Computed values

| crystal | symmetry | system | theory | remark | result |
|---|---|---|---|---|---|
| elementary step CH3C(CH2)(CH3)NH2* + O* → CH3C(CH)(CH3)NH2* + OH* on W(110) | - | - | r2SCAN+rVV10//rev-vdW-DF2 | not checked against measurements | reaction energy (each species adsorbed separately) 0.51 eV |
| elementary step CHCCCHCHO* + O* → CHCCCHCO* + OH* on Rh(100) | - | - | rev-vdW-DF2 | this method missed its lab check | activation barrier from the separately adsorbed reactants 1.22 eV |
| monoclinic HfO2(001) surface after amination, with 3.8 bridging NH2 per nm² and 3.8 bridging OH per nm² | - | loss peak (mostly the symmetric N-H stretch of NH2 bonded to two Hf) in the infrared difference spectrum (after less before, reacting groups only, field normal to the surface, 20 cm-1 line width) of the step N-H* + SiMe3(NMe2) → N-SiMe3* + HNMe2, cell area 1.1 nm² | r2SCAN+rVV10 | not checked against measurements; the product may have lower forms | infrared intensity lost (per cell, as that of one line of the same height) 1.4 km/mol |
| zinc-blende CdS | #216 | Ni interstitial defect, under the most favourable growth conditions for the dopant, Δμ_Ni = 0 eV relative to the elemental phase | r2SCAN with HSE06 band edges | a lower state may be missing; not checked against measurements | formation energy with Fermi level at valence band top (charge +2) -0.76 eV; formation energy with Fermi level at valence band top (charge +1) -0.01 eV; formation energy with Fermi level at valence band top (charge 0) 1.85 eV; formation energy with Fermi level in mid gap 1.05 eV |
| Si(100)-(2×1), with one H on each dimer atom | - | band of the bend of CH bonded to two C (the lower in wavenumber of 2 such; 2 modes per cell) at the reacting site after the step Si-H* + Ir(acac)3 → Si-Ir(acac)2* + Hacac, 1.2 nm² cell | PBEsol | not checked against measurements; the product may have lower forms | infrared intensity (per cell, field normal to the surface) 17 km/mol |
| the Σ9 (221)[1-10] symmetric tilt grain boundary in fcc Au | - | pulled along its normal at 0 K with the lateral lattice held, 76-site bicrystal 5.8 Å across at its narrowest with boundaries 13 Å apart, 450 eV cutoff | r2SCAN | not checked against measurements; usually a few % past an instability | ideal tensile strength (the highest normal stress) 8.3 GPa |
| α-Al2O3 | #167 | pair made of a La substitutional on Al and a Hf substitutional on Al, charge 0, spin 1/2, about C3 symmetry, nucleus: O with 4 Al at 1.85 to 1.99 Å, 3.49 Å from the atom with the most spin, mean of 3 alike | PBEsol on HSE06 geometries | - | isotropic ¹⁷O hyperfine coupling a -2.57 MHz; axial ¹⁷O hyperfine coupling b (A∥ = a + 2b) -0.32 MHz; quadrupole coupling eQVzz/h of ¹⁷O 2.12 MHz; net spin on the atom (in its Voronoi cell) 0.006 electrons |
| gaseous Rh(C2H4)2(CH3S) | - | - | ωB97X-D3(BJ) | - | dipole moment 2.53 D |
| Ti(CH3)Cl3 adsorbed on Al-terminated Al3Ti(110) precovered with 5.7 C2H5 per nm² | - | 1.4 nm² cell | optB88-vdW//rev-vdW-DF2 | the same calculation in rev-vdW-DF2 missed its lab check on clean surfaces; an adsorbed state may be short-lived; it binds differently on the clean surface | change in adsorption energy from the clean surface (positive if weaker) 1.73 eV |
| a-InGaZnO (In:Ga:Zn = 2:3:1) | - | In atom (neighbours O at 2.08, 2.17, 2.19, 2.27 and 2.47 Å; nearest metal Ga at 2.97 Å; 1.94 Å from the defect) at an O vacancy with one H 2.3 Å away (charge 0; as H on metal; the missing O was bonded to 2 In and 1 Ga; the metals nearest to the vacant site are Ga at 1.6 Å, In at 1.9 Å, In at 3.3 Å, In at 3.4 Å and Ga at 3.6 Å) | LAK on r2SCAN geometries | not checked against measurements; a learned potential made the glass; the isotropic part lacks core polarization; this form is never the stable one in HSE06 | isotropic ¹¹⁵In hyperfine coupling 1852 MHz; principal ¹¹⁵In hyperfine value (smallest in size) 1775 MHz; principal ¹¹⁵In hyperfine value (middle in size) 1777 MHz; principal ¹¹⁵In hyperfine value (largest in size) 2003 MHz |
| Cu substituting for Ni at the Σ5 (210)[001] symmetric tilt grain boundary in fluorite NiSi2 | - | substituting for Ni 2.0 Å from the boundary plane, one solute atom per 1.30 nm² | r2SCAN | not checked against measurements | segregation energy from a substitutional site in bulk NiSi2 (negative if bound) -0.35 eV |
| bare Si0.5Ge0.5(100) in the p(2×2) buckled-dimer reconstruction | - | surface Ge atom (bonded to 2 Si and Ge, and to F of the adsorbate; 0.5 Å below the adsorbate-free surface's top heavy atom) beside reacted SF6 (split into F3S (on Ge), F (on Ge) and 2 × F (on Si)), surface coverage 0.82 nm⁻² | PBEsol ΔSCF on r2SCAN+rVV10 geometries | its lab check passed, but had no case like this; one random arrangement of the alloy; a 3p hole stands in for the 3d one; other products may be lower | core-level Ge 3d5/2 binding energy (from the vacuum level of the adsorbate-free surface, calibrated to one measured line) 34.57 eV; core-level Ge 3d5/2 binding-energy shift (relative to the substrate's own line) 0.64 eV |
| O-vacancy defect near the interface between HfSiO4 and Si(001) | - | depth 1.2 Å in the amorphous HfSiO4 from interface 2, the bottom (001) face of Si against HfSiO4, site with 1 Hf + 1 Si neighbours | r2SCAN | one site in one model; shallow levels aren't counted | stable charge across the gap of Si 0.00 e |
| SiO2(101) surface (α-cristobalite) bearing 4.9 OH/nm² as single silanols | - | reaction O-V(NEtMe)3* → O-VH(NEtMe)2* + MeN=CHMe (β-hydride elimination; following O-H* + V(NEtMe)4 → O-V(NEtMe)3* + HNEtMe; the grafted V is bonded to one O of the surface), 1.63 nm² surface cell | ωB97M-V//r2SCAN+rVV10 | not checked against measurements | reaction energy (to the separated products) 2.14 eV; reaction energy (to the adsorbed products, before desorption) 1.36 eV; desorption energy of the gaseous product 0.78 eV |
| C dangling bond with three Si neighbors and an added H atom near the 4H-SiC(0001)/Al2O3 interface | - | interface 2 (Al2O3 on the carbon face, (000-1), of 4H-SiC), 1.0 Å into the 4H-SiC | HSE06 | one site in one model | net spin moment (charge state 0) 0.00 μB |
| aqueous cleavage of the Si-O bond of Si(SiH3)3-OH (a cluster model of silicon) by F⁻ | - | 3 extra explicit H2O, [etchant] = 1 M, associative pathway | PBE0-D3(BJ)/SMD//B3LYP-D4 | this method missed its lab check; the change with temperature is unreliable; rough, as its top isn't a saddle | log10 of the Eyring rate per bond in s⁻¹ (80 °C, 1 mol/L of etchant) -1.7 |
| GaAl3P4 | P-43m | Sc on Ga's site, an ordered alloy | DD-RSH-CAM | - | distance from the Sc atom to its nearest neighbour, P (charge 0) 2.52 Å; displacement of the Sc atom from the lattice site (charge 0) 0.01 Å |
| aqueous Si(OSiH3)F2-OSiH3 + H3PO4 reaction (Si–O cleavage, SiO2 cluster model) | - | with 1 more explicit water and 1 M etchant, adduct-forming associative path | PBE0-D3(BJ)/SMD//B3LYP-D4 | this method missed its lab check; the change with temperature is unreliable | log10 of the Eyring rate per bond in s⁻¹ (80 °C, 1 mol/L of etchant) 3.7; log10 of the Eyring rate per bond in s⁻¹ (160 °C, 1 mol/L of etchant) 3.5 |
| gaseous Ge(MeCp)2 | - | name: bis(methylcyclopentadienyl)germanium | binary-encounter-Bethe (BEB) theory on Hartree-Fock orbitals with an ωB97M-V threshold | not checked against measurements | electron energy at the peak of the ionization cross section 70 eV |
| a-GaZnO (Ga:Zn = 1:1) | - | O atom (of a hydroxyl; neighbours Ga at 1.90 Å (which has 5 O), Zn at 2.02 Å (4 O); H at 0.973 Å; 0.97 Å from the defect) at interstitial H (charge +1; as a hydroxyl; nearest metals Ga at 2.4 Å, Ga at 2.4 Å, Zn at 2.5 Å, Zn at 2.6 Å and Zn at 2.9 Å) | LAK on r2SCAN geometries | such values missed their lab check; a learned potential made the glass | quadrupole coupling C_Q of ¹⁷O -5.88 MHz; field-gradient asymmetry η 0.75 |
| the aqueous oxidation of the Ge-Si bond of GeH2(OH)-SiH3 (a cluster model of SiGe) by H2O2 with HCl | - | 3 further explicit waters, etchant at 1 mol/L, its parts already together, multistep oxidation | ωB97M-V/SMD//B3LYP-D4 | this method missed its lab check; in ωB97M-V/SMD it lies below a neighboring minimum, so is no barrier from that side | Gibbs energy of the first transition state relative to the separated reactants (Si-O forms and H transfer, 25 °C) 58.0 kJ/mol |
| a-InGaZnO (In:Ga:Zn = 1:1:4) | - | Zn atom (with a share of the trapped electrons; neighbours O at 2.04, 2.05 and 2.11 Å; nearest metal Zn at 2.58 Å; 1.67 Å from the defect) at an O vacancy (charge 0; the missing O was bonded to 3 Zn; nearest metals Zn at 1.6 Å, Zn at 1.7 Å, Zn at 2.1 Å, Zn at 3.0 Å and Zn at 3.0 Å) | r2SCAN | a learned potential made the glass | gain of s electrons in the atom's sphere (relative to the same atom without the defect) 0.06 |
| transition state of the gas-phase insertion MoHCp(CO)3 + SiH2 → Mo(SiH3)Cp(CO)3 | - | step 2 of 2 on the singlet surface | ωB97X-D3(BJ) | - | magnitude of the imaginary frequency 724 cm-1; total Hirshfeld charge on the first reactant's atoms 0.17 e |
| clean TiN(100) surface | - | surface Ti atom (bonded to 5 N, and to N of the adsorbate; 0.4 Å above the adsorbate-free surface's top heavy atom) beside intact adsorbed NH, surface coverage 0.86 nm⁻² | PBEsol ΔSCF on r2SCAN+rVV10 geometries | its lab check passed, but had no case like this; a bond of the surface opens | core-level Ti 2p3/2 binding-energy shift (relative to the substrate's own line) 0.22 eV |